compound  space group  functional  density [g/cm3]  energy relative to competing phases [meV per atom]  cohesive energy [eV atom⁻¹]  density of states at the Fermi level [per eV per atom]
tetragonal Pt$_{4}$Si  I4$_{1}$/amd  r2SCAN  17.39  13  5.93  0.40